Relaxed structures from a DFT study of a Si vacancy near the interface of pseudomorphic Ge on Si(001)

They can include metastable forms and reference structures, such as a clean host or a free molecule. Learned potentials proposed many of the starting structures, and made any amorphous part.

A periodic cell (Ge120Si119, charge -3, net moment 1 μB), relaxed in HSE06:
239
Lattice="12.174 0 0 0 12.174 0 0 0 33.8162" pbc="T T T"
Ge 7.91 0.618 0.691
Ge 11.561 1.835 0.691
Ge 3.039 3.052 0.691
Ge 6.691 4.269 0.691
Ge 10.342 5.488 0.69
Ge 1.821 6.704 0.69
Ge 5.474 7.922 0.691
Ge 9.127 9.139 0.692
Ge 0.605 10.356 0.692
Ge 4.258 11.574 0.691
Ge 12.17 0.006 2.164
Ge 3.647 1.223 2.163
Ge 7.3 2.441 2.164
Ge 10.952 3.659 2.162
Ge 2.431 4.876 2.162
Ge 6.083 6.093 2.163
Ge 9.737 7.311 2.165
Ge 1.216 8.528 2.163
Ge 4.867 9.745 2.164
Ge 8.519 10.963 2.164
Ge 1.825 0.605 3.63
Ge 5.476 1.822 3.629
Ge 9.13 3.042 3.627
Ge 0.607 4.258 3.627
Ge 4.26 5.476 3.627
Ge 7.912 6.694 3.627
Ge 11.568 7.909 3.629
Ge 3.044 9.128 3.629
Ge 6.697 10.346 3.629
Ge 10.348 11.562 3.629
Ge 9.739 1.213 5.094
Ge 1.216 2.43 5.094
Ge 4.868 3.647 5.094
Ge 8.523 4.866 5.093
Ge 0.005 6.081 5.097
Ge 3.654 7.299 5.097
Ge 7.307 8.517 5.096
Ge 10.96 9.732 5.096
Ge 2.434 10.95 5.098
Ge 6.085 12.167 5.098
Ge 7.916 0.597 6.561
Ge 11.568 1.812 6.562
Ge 3.044 3.031 6.561
Ge 6.699 4.247 6.559
Ge 10.352 5.466 6.56
Ge 1.834 6.679 6.567
Ge 5.483 7.901 6.563
Ge 9.138 9.114 6.563
Ge 0.612 10.331 6.568
Ge 4.262 11.548 6.568
Ge 3.651 1.203 8.029
Ge 7.309 2.422 8.028
Ge 10.96 3.638 8.028
Ge 2.446 4.851 8.039
Ge 6.095 6.071 8.028
Ge 9.747 7.286 8.034
Ge 1.221 8.499 8.037
Ge 4.868 9.717 8.038
Ge 8.529 10.941 8.024
Ge 0.003 12.158 8.031
Ge 1.831 0.585 9.499
Ge 5.481 1.811 9.49
Ge 9.139 3.02 9.496
Ge 0.614 4.236 9.497
Ge 4.281 5.453 9.505
Ge 7.924 6.663 9.499
Ge 11.573 7.883 9.508
Ge 3.045 9.093 9.512
Ge 6.706 10.326 9.488
Ge 10.352 11.544 9.497
Ge 6.094 12.155 10.946
Ge 9.753 1.197 10.966
Ge 1.22 2.41 10.965
Ge 4.902 3.63 10.978
Ge 8.539 4.838 10.976
Ge 0.004 6.05 10.98
Ge 3.649 7.258 10.986
Ge 7.309 8.494 10.951
Ge 10.964 9.716 10.965
Ge 2.434 10.927 10.967
Ge 7.914 0.588 12.416
Ge 11.578 1.79 12.442
Ge 3.056 3.029 12.416
Ge 5.492 7.882 12.425
Ge 9.133 9.095 12.42
Ge 0.608 10.327 12.441
Ge 4.274 11.541 12.411
Ge 6.738 4.209 12.463
Ge 10.364 5.421 12.459
Ge 1.824 6.627 12.465
Ge 3.663 1.199 13.86
Ge 10.979 3.592 13.948
Ge 6.105 6.056 13.893
Ge 9.749 7.27 13.889
Ge 1.215 8.481 13.891
Ge 4.871 9.713 13.881
Ge 8.527 10.931 13.867
Ge 0.01 12.146 13.925
Ge 7.385 2.385 13.951
Ge 2.404 4.784 13.953
Ge 5.484 1.816 15.325
Ge 4.263 5.462 15.339
Ge 3.037 9.125 15.34
Ge 6.7 10.331 15.334
Ge 1.846 0.667 15.352
Ge 7.941 6.639 15.363
Ge 11.572 7.854 15.364
Ge 10.309 11.572 15.356
Ge 9.238 2.881 15.48
Ge 0.62 4.081 15.482
Ge 4.88 3.646 16.799
Ge 8.58 4.795 16.823
Ge 0.008 6.009 16.824
Ge 3.643 7.298 16.795
Ge 7.321 8.497 16.798
Ge 10.973 9.728 16.78
Ge 2.401 10.969 16.774
Ge 6.077 12.167 16.794
Ge 10.019 1.112 17.078
Ge 1.047 2.202 17.084
Si 7.935 0.584 18.153
Si 3.016 3.074 18.159
Si 6.714 4.243 18.199
Si 1.791 6.781 18.203
Si 5.472 7.924 18.19
Si 9.159 9.086 18.195
Si 0.501 10.646 18.183
Si 4.225 11.601 18.182
Si 10.426 5.267 18.26
Si 11.923 0.742 19.084
Si 3.637 1.279 19.539
Si 7.329 2.409 19.54
Si 2.409 4.913 19.531
Si 6.086 6.089 19.532
Si 9.775 7.21 19.52
Si 1.153 8.7 19.477
Si 4.849 9.771 19.524
Si 8.516 10.948 19.535
Si 11.076 3.308 19.568
Si 1.663 0.747 20.713
Si 10.396 11.76 20.71
Si 5.478 1.852 20.883
Si 9.145 3.068 20.899
Si 0.58 4.299 20.895
Si 4.24 5.514 20.881
Si 7.915 6.712 20.882
Si 11.556 7.982 20.859
Si 2.995 9.201 20.859
Si 6.68 10.368 20.881
Si 10.947 9.883 22.119
Si 2.345 11.083 22.125
Si 6.07 0.026 22.237
Si 9.702 1.236 22.242
Si 1.226 2.488 22.238
Si 4.861 3.685 22.237
Si 8.512 4.894 22.239
Si 12.168 6.153 22.22
Si 3.625 7.362 22.215
Si 7.295 8.549 22.228
Si 9.143 9.214 23.529
Si 0.583 10.41 23.537
Si 4.193 11.621 23.533
Si 7.889 0.635 23.604
Si 11.551 1.867 23.571
Si 3.04 3.08 23.602
Si 6.683 4.298 23.595
Si 10.342 5.529 23.578
Si 1.814 6.741 23.586
Si 5.458 7.954 23.577
Si 12.157 0.042 24.93
Si 3.641 1.25 24.947
Si 10.947 3.693 24.934
Si 2.425 4.913 24.946
Si 6.066 6.129 24.943
Si 9.735 7.375 24.908
Si 1.198 8.583 24.916
Si 4.828 9.794 24.91
Si 8.505 10.986 24.945
Si 7.287 2.469 24.951
Si 1.81 0.64 26.298
Si 5.465 1.855 26.309
Si 9.122 3.083 26.298
Si 0.597 4.297 26.3
Si 4.248 5.516 26.309
Si 7.907 6.75 26.278
Si 11.555 7.96 26.285
Si 3.022 9.172 26.289
Si 6.664 10.382 26.285
Si 10.336 11.6 26.297
Si 8.511 4.916 27.645
Si 12.161 6.128 27.65
Si 6.077 0.028 27.662
Si 9.729 1.252 27.657
Si 1.205 2.467 27.658
Si 4.855 3.684 27.663
Si 3.634 7.345 27.656
Si 7.281 8.559 27.65
Si 10.945 9.774 27.658
Si 2.422 10.99 27.66
Si 7.906 0.635 29.018
Si 11.556 1.854 29.019
Si 3.031 3.07 29.022
Si 6.689 4.294 29.012
Si 10.337 5.512 29.012
Si 1.812 6.726 29.017
Si 5.464 7.941 29.017
Si 9.114 9.161 29.011
Si 0.598 10.375 29.02
Si 4.251 11.591 29.021
Si 12.165 0.026 30.381
Si 3.643 1.242 30.382
Si 7.297 2.463 30.375
Si 10.946 3.682 30.376
Si 2.422 4.897 30.379
Si 6.074 6.113 30.378
Si 9.725 7.333 30.376
Si 1.206 8.547 30.382
Si 4.86 9.764 30.383
Si 8.513 10.982 30.381
Si 1.819 0.627 31.744
Si 5.473 1.847 31.74
Si 9.124 3.064 31.74
Si 0.599 4.281 31.741
Si 4.252 5.497 31.741
Si 7.903 6.715 31.74
Si 11.554 7.933 31.741
Si 3.035 9.148 31.744
Si 6.689 10.367 31.743
Si 10.341 11.584 31.743
Si 6.082 0.018 33.097
Si 9.733 1.235 33.097
Si 1.21 2.452 33.097
Si 4.862 3.669 33.097
Si 8.514 4.887 33.096
Si 12.165 6.105 33.096
Si 3.645 7.32 33.098
Si 7.298 8.538 33.098
Si 10.95 9.756 33.099
Si 2.429 10.972 33.099

A periodic cell (Ge240Si239), relaxed in HSE06:
479
Lattice="12.174 12.174 0 -12.174 12.174 0 0 0 33.8162" pbc="T T T"
Ge -0.61 1.826 0.699
Ge 3.045 3.044 0.698
Ge -1.828 5.478 0.698
Ge 1.826 6.696 0.698
Ge -6.695 7.915 0.699
Ge 5.477 7.913 0.697
Ge -3.044 9.131 0.698
Ge 9.128 9.13 0.698
Ge 0.608 10.347 0.698
Ge -7.911 11.569 0.697
Ge 4.26 11.564 0.698
Ge -4.261 12.785 0.698
Ge 7.91 12.78 0.697
Ge -0.61 14.001 0.698
Ge 3.043 15.218 0.699
Ge -5.479 16.436 0.697
Ge 6.694 16.434 0.699
Ge -1.827 17.653 0.698
Ge 1.826 18.871 0.698
Ge 0.608 22.523 0.699
Ge -0.001 0 2.166
Ge -1.22 3.652 2.166
Ge 2.435 4.87 2.167
Ge -6.088 6.087 2.166
Ge 6.086 6.087 2.166
Ge -2.436 7.304 2.166
Ge 1.217 8.521 2.167
Ge -7.302 9.743 2.166
Ge 4.868 9.738 2.166
Ge -3.652 10.958 2.166
Ge 8.519 10.956 2.167
Ge -0.001 12.174 2.167
Ge -8.521 13.393 2.167
Ge 3.651 13.391 2.166
Ge -4.87 14.611 2.166
Ge 7.301 14.606 2.166
Ge -1.218 15.827 2.167
Ge 2.435 17.045 2.166
Ge -2.436 19.479 2.166
Ge 1.218 20.697 2.166
Ge 0.607 4.26 3.628
Ge 4.261 5.478 3.63
Ge -4.262 6.696 3.63
Ge -0.61 7.913 3.629
Ge -9.129 9.132 3.628
Ge 3.043 9.129 3.63
Ge 6.693 10.347 3.631
Ge -5.477 10.352 3.632
Ge -1.827 11.566 3.631
Ge 10.346 11.565 3.628
Ge -10.348 12.783 3.628
Ge 1.826 12.782 3.631
Ge -6.695 14.002 3.631
Ge 5.475 13.997 3.632
Ge -3.045 15.219 3.63
Ge 9.128 15.216 3.628
Ge 0.609 16.436 3.629
Ge 4.26 17.653 3.63
Ge -4.263 18.87 3.63
Ge -0.609 20.088 3.628
Ge 1.216 2.434 5.092
Ge -3.654 4.869 5.093
Ge -0.001 6.086 5.093
Ge 3.653 7.303 5.095
Ge -4.87 8.523 5.094
Ge 7.303 8.521 5.096
Ge -1.22 9.738 5.095
Ge -9.738 10.958 5.093
Ge 2.435 10.955 5.095
Ge -6.085 12.179 5.098
Ge 6.083 12.169 5.098
Ge -2.436 13.394 5.095
Ge 9.737 13.39 5.093
Ge 1.218 14.61 5.095
Ge -7.304 15.827 5.096
Ge 4.869 15.826 5.094
Ge -3.655 17.045 5.095
Ge 0 18.263 5.093
Ge 3.653 19.48 5.093
Ge -1.218 21.914 5.092
Ge -0.61 1.825 6.557
Ge 3.042 3.042 6.558
Ge -1.827 5.477 6.558
Ge 1.826 6.691 6.556
Ge -6.696 7.914 6.559
Ge 5.478 7.912 6.563
Ge -3.046 9.132 6.561
Ge 9.13 9.133 6.558
Ge 0.608 10.345 6.558
Ge -7.913 11.567 6.559
Ge 4.259 11.556 6.567
Ge -4.26 12.792 6.567
Ge 7.912 12.781 6.559
Ge -0.61 14.003 6.558
Ge 3.044 15.217 6.561
Ge -5.48 16.437 6.563
Ge 6.694 16.434 6.559
Ge -1.828 17.657 6.556
Ge 1.825 18.872 6.558
Ge 0.608 22.524 6.557
Ge -0.001 0 8.024
Ge -1.217 3.65 8.022
Ge 2.433 4.866 8.023
Ge -6.088 6.087 8.024
Ge 6.086 6.087 8.031
Ge -2.435 7.302 8.024
Ge 1.219 8.516 8.021
Ge -7.307 9.741 8.023
Ge 4.867 9.729 8.037
Ge -3.656 10.96 8.025
Ge 8.521 10.957 8.025
Ge -0.001 12.174 8.018
Ge -8.523 13.392 8.025
Ge 3.655 13.389 8.025
Ge -4.868 14.62 8.037
Ge 7.305 14.608 8.023
Ge -1.221 15.832 8.021
Ge 2.434 17.046 8.024
Ge -2.435 19.483 8.023
Ge 1.215 20.698 8.022
Ge -3.041 3.039 9.487
Ge 0.609 4.254 9.489
Ge 4.257 5.472 9.492
Ge -4.26 6.692 9.49
Ge -0.605 7.906 9.485
Ge -9.135 9.136 9.487
Ge 3.037 9.109 9.502
Ge 6.698 10.348 9.494
Ge -5.484 10.352 9.49
Ge -1.826 11.569 9.483
Ge 10.348 11.565 9.49
Ge -10.349 12.783 9.49
Ge 1.825 12.78 9.483
Ge -6.699 14.001 9.494
Ge 5.483 13.997 9.49
Ge -3.038 15.239 9.502
Ge 0.603 16.442 9.485
Ge 4.259 17.657 9.489
Ge -4.259 18.877 9.492
Ge -0.611 20.095 9.489
Ge -4.871 8.522 10.948
Ge -1.21 9.738 10.94
Ge 2.436 10.952 10.946
Ge -2.438 13.396 10.946
Ge 1.208 14.61 10.94
Ge 4.87 15.827 10.948
Ge 1.218 2.432 10.959
Ge -3.648 4.862 10.953
Ge 0.001 6.078 10.954
Ge 3.634 7.275 10.976
Ge 7.305 8.523 10.962
Ge -9.746 10.958 10.956
Ge -6.099 12.175 10.96
Ge 6.098 12.174 10.96
Ge 9.745 13.391 10.956
Ge -7.306 15.826 10.962
Ge -3.636 17.073 10.976
Ge -0.002 18.271 10.954
Ge 3.646 19.486 10.953
Ge -1.219 21.917 10.959
Ge -0.605 1.817 12.428
Ge -1.82 5.465 12.421
Ge -6.7 7.919 12.412
Ge 5.471 7.907 12.414
Ge -3.034 9.124 12.398
Ge 9.132 9.138 12.431
Ge 0.612 10.342 12.41
Ge -7.929 11.57 12.43
Ge 4.26 11.566 12.408
Ge -4.262 12.783 12.408
Ge 7.928 12.779 12.43
Ge -0.614 14.007 12.41
Ge -9.134 15.211 12.432
Ge 3.032 15.225 12.398
Ge -5.473 16.441 12.414
Ge 6.699 16.429 12.412
Ge 1.819 18.883 12.421
Ge 0.603 22.532 12.427
Ge 1.808 6.646 12.456
Ge -1.81 17.702 12.456
Ge -0.001 0 13.908
Ge -1.214 3.637 13.898
Ge -6.088 6.087 13.863
Ge 6.086 6.087 13.88
Ge -2.431 7.299 13.868
Ge 1.217 8.51 13.874
Ge -7.307 9.744 13.884
Ge 4.866 9.737 13.87
Ge -3.637 10.95 13.855
Ge 8.541 10.959 13.907
Ge -0.001 12.174 13.866
Ge -8.543 13.39 13.908
Ge 3.635 13.398 13.855
Ge -4.868 14.611 13.87
Ge 7.305 14.604 13.884
Ge -1.219 15.838 13.874
Ge 2.429 17.05 13.867
Ge -2.397 19.544 13.95
Ge 1.212 20.712 13.898
Ge 2.395 4.804 13.95
Ge 4.256 5.468 15.342
Ge -4.263 6.697 15.32
Ge -0.603 7.886 15.332
Ge 3.041 9.128 15.333
Ge -5.455 10.339 15.313
Ge 6.689 10.351 15.331
Ge -1.819 11.554 15.328
Ge 1.818 12.795 15.328
Ge -6.691 13.998 15.331
Ge 5.453 14.01 15.313
Ge -3.043 15.22 15.333
Ge 0.602 16.462 15.332
Ge 4.261 17.652 15.32
Ge -4.257 18.881 15.342
Ge -3.046 3.048 15.352
Ge -9.13 9.127 15.352
Ge 10.362 11.575 15.397
Ge -10.364 12.773 15.397
Ge 0.568 4.135 15.458
Ge -0.57 20.214 15.457
Ge -3.663 4.877 16.793
Ge 0.002 6.058 16.809
Ge 3.664 7.306 16.799
Ge -4.865 8.517 16.789
Ge 7.34 8.546 16.801
Ge -1.218 9.719 16.791
Ge -9.704 10.954 16.848
Ge 2.412 10.957 16.788
Ge -6.025 12.172 16.767
Ge 6.023 12.177 16.767
Ge -2.413 13.392 16.788
Ge 9.701 13.395 16.848
Ge 1.216 14.63 16.791
Ge -7.342 15.803 16.802
Ge 4.863 15.832 16.789
Ge -3.666 17.043 16.799
Ge -0.004 18.291 16.809
Ge 3.662 19.471 16.793
Ge 1.067 2.249 17.025
Ge -1.069 22.098 17.024
Si -1.832 5.446 18.195
Si 1.835 6.68 18.201
Si -6.686 7.907 18.194
Si 5.499 7.926 18.197
Si -3.037 9.109 18.196
Si 9.165 9.187 18.218
Si 0.599 10.339 18.197
Si -7.827 11.556 18.166
Si 4.226 11.57 18.194
Si -4.228 12.778 18.194
Si 7.825 12.793 18.166
Si -0.601 14.01 18.197
Si -9.167 15.162 18.219
Si 3.036 15.24 18.196
Si -5.501 16.423 18.197
Si 6.685 16.442 18.194
Si -1.837 17.668 18.201
Si 1.83 18.903 18.195
Si -0.814 1.523 18.552
Si 0.811 22.825 18.551
Si 2.424 4.841 19.547
Si -6.088 6.088 19.549
Si 6.086 6.087 19.545
Si 1.222 8.512 19.544
Si -7.279 9.73 19.546
Si 4.872 9.752 19.54
Si -3.636 10.944 19.545
Si 8.5 11.017 19.528
Si -0.001 12.174 19.544
Si -8.502 13.332 19.529
Si 3.635 13.405 19.544
Si -4.873 14.597 19.54
Si 7.277 14.619 19.546
Si -1.224 15.837 19.544
Si -2.426 19.508 19.547
Si -1.268 3.608 19.568
Si -2.43 7.279 19.551
Si 2.429 17.07 19.551
Si 1.266 20.741 19.568
Si 10.429 11.869 20.585
Si -10.43 12.481 20.587
Si 0.59 4.201 20.883
Si 4.254 5.47 20.894
Si -4.268 6.709 20.907
Si -0.6 7.887 20.901
Si -9.074 9.077 20.93
Si 3.047 9.133 20.899
Si -5.462 10.346 20.903
Si 6.695 10.37 20.902
Si -1.818 11.556 20.905
Si 1.816 12.793 20.905
Si -6.696 13.979 20.902
Si 5.46 14.003 20.903
Si -3.049 15.216 20.899
Si 9.072 15.272 20.93
Si 0.598 16.462 20.901
Si 4.266 17.639 20.907
Si -4.255 18.879 20.894
Si -0.592 20.148 20.882
Si 1.169 2.238 22.057
Si -1.17 22.112 22.056
Si 0.005 6.046 22.247
Si 3.656 7.301 22.249
Si 7.315 8.542 22.239
Si -9.715 10.928 22.209
Si 9.714 13.422 22.209
Si -7.316 15.807 22.239
Si -3.657 17.047 22.249
Si -0.006 18.302 22.247
Si -3.684 4.906 22.284
Si -4.865 8.528 22.266
Si -1.21 9.722 22.255
Si 2.43 10.96 22.254
Si -6.071 12.169 22.257
Si 6.07 12.18 22.257
Si -2.432 13.389 22.254
Si 1.208 14.627 22.255
Si 4.863 15.82 22.266
Si 3.682 19.443 22.284
Si -0.61 1.804 23.549
Si 9.186 9.227 23.496
Si -9.187 15.122 23.496
Si 0.609 22.545 23.549
Si -1.826 5.476 23.613
Si 1.826 6.678 23.599
Si -6.68 7.906 23.63
Si 5.487 7.919 23.6
Si -3.035 9.127 23.617
Si 0.61 10.341 23.612
Si -7.908 11.564 23.588
Si 4.251 11.568 23.615
Si -4.252 12.781 23.615
Si 7.907 12.785 23.588
Si -0.611 14.008 23.612
Si 3.034 15.222 23.617
Si -5.488 16.43 23.6
Si 6.678 16.443 23.63
Si -1.828 17.671 23.599
Si 1.825 18.873 23.613
Si -0.001 0.001 24.935
Si -1.203 3.633 24.934
Si 2.417 4.805 24.896
Si 8.529 10.968 24.939
Si -8.531 13.381 24.939
Si -2.419 19.545 24.895
Si 1.202 20.716 24.934
Si -6.088 6.088 24.993
Si 6.086 6.088 24.951
Si -2.429 7.301 24.974
Si 1.219 8.508 24.961
Si -7.311 9.74 24.958
Si 4.869 9.738 24.962
Si -3.648 10.954 24.971
Si -0.001 12.174 24.965
Si 3.647 13.395 24.971
Si -4.87 14.611 24.962
Si 7.31 14.609 24.958
Si -1.221 15.841 24.961
Si 2.428 17.048 24.973
Si -3.03 3.035 26.306
Si 0.61 4.249 26.301
Si 4.245 5.446 26.276
Si -4.253 6.692 26.334
Si -0.605 7.912 26.327
Si 3.043 9.122 26.318
Si -5.483 10.348 26.318
Si 6.704 10.35 26.305
Si -1.824 11.568 26.326
Si 10.353 11.568 26.304
Si -10.354 12.781 26.304
Si 1.823 12.781 26.326
Si -6.705 13.999 26.305
Si 5.481 14.001 26.318
Si -3.045 15.227 26.318
Si 0.603 16.437 26.326
Si 4.252 17.657 26.334
Si -4.246 18.903 26.276
Si -0.612 20.1 26.301
Si 3.028 21.314 26.306
Si 1.218 2.431 27.668
Si -3.641 4.859 27.675
Si 0.005 6.077 27.669
Si 3.644 7.278 27.652
Si -4.872 8.523 27.68
Si 7.305 8.525 27.665
Si -1.216 9.74 27.682
Si -9.746 10.961 27.671
Si 2.434 10.951 27.677
Si -6.093 12.176 27.671
Si 6.092 12.173 27.671
Si -2.436 13.398 27.677
Si 9.744 13.388 27.671
Si 1.214 14.609 27.682
Si -7.307 15.824 27.665
Si 4.87 15.826 27.68
Si -3.646 17.071 27.652
Si -0.006 18.272 27.669
Si 3.639 19.49 27.675
Si -1.22 21.918 27.668
Si -0.606 1.825 29.032
Si 3.043 3.042 29.028
Si -1.82 5.473 29.034
Si 1.827 6.688 29.03
Si -6.702 7.916 29.033
Si 5.473 7.901 29.013
Si -3.045 9.133 29.038
Si 9.129 9.133 29.028
Si 0.61 10.347 29.04
Si -7.917 11.566 29.031
Si 4.264 11.562 29.03
Si -4.265 12.787 29.03
Si 7.916 12.782 29.031
Si -0.611 14.002 29.04
Si 3.043 15.216 29.037
Si -5.475 16.448 29.013
Si 6.701 16.432 29.033
Si -1.828 17.66 29.029
Si 1.818 18.876 29.035
Si 0.605 22.524 29.032
Si -0.001 0.001 30.393
Si -1.215 3.649 30.395
Si 2.435 4.866 30.391
Si -6.088 6.088 30.389
Si 6.086 6.087 30.385
Si -2.434 7.302 30.391
Si 1.218 8.516 30.391
Si -7.307 9.742 30.393
Si 4.868 9.729 30.381
Si -3.654 10.961 30.392
Si 8.521 10.956 30.39
Si -0.001 12.174 30.396
Si -8.523 13.393 30.39
Si 3.653 13.388 30.392
Si -4.869 14.62 30.381
Si 7.305 14.606 30.393
Si -1.22 15.833 30.391
Si 2.433 17.047 30.391
Si -2.436 19.483 30.391
Si 1.213 20.7 30.395
Si 4.262 5.478 31.749
Si 3.044 9.128 31.749
Si 6.692 10.342 31.745
Si -6.694 14.006 31.745
Si -3.045 15.221 31.749
Si -4.263 18.871 31.749
Si -3.043 3.042 31.753
Si 0.61 4.259 31.754
Si -4.262 6.696 31.751
Si -0.609 7.911 31.752
Si -9.132 9.132 31.753
Si -5.48 10.351 31.752
Si -1.828 11.566 31.754
Si 10.346 11.565 31.753
Si -10.348 12.784 31.753
Si 1.827 12.782 31.754
Si 5.478 13.998 31.752
Si 0.607 16.437 31.752
Si 4.261 17.653 31.751
Si -0.612 20.09 31.754
Si 1.218 2.434 33.109
Si -3.654 4.869 33.107
Si -0.001 6.086 33.108
Si 3.652 7.303 33.106
Si -4.87 8.523 33.106
Si 7.303 8.521 33.105
Si -1.218 9.739 33.107
Si -9.739 10.958 33.108
Si 2.435 10.954 33.106
Si -6.086 12.18 33.104
Si 6.084 12.169 33.104
Si -2.436 13.395 33.106
Si 9.738 13.39 33.108
Si 1.217 14.61 33.107
Si -7.304 15.828 33.105
Si 4.868 15.826 33.106
Si -3.654 17.046 33.105
Si -0.001 18.263 33.108
Si 3.653 19.48 33.107
Si -1.219 21.915 33.109
